amorphous InGaZnO$_{4}$, O atom (bonded to 2 In, 1 Ga and 1 Zn; 3.60 Å from the defect) at interstitial H (charge +1; as a hydroxyl; nearest metals Zn at 2.3 Å, In at 2.5 Å, Zn at 2.6 Å, Ga at 2.6 Å and Zn at 2.8 Å); DFT (r2SCAN) (remark: such values missed their lab check; a learned potential made the glass; the sign means little, as η is near 1); nuclear quadrupole coupling constant C_Q of ¹⁷O: 2.73 MHz; electric field gradient asymmetry parameter: 0.91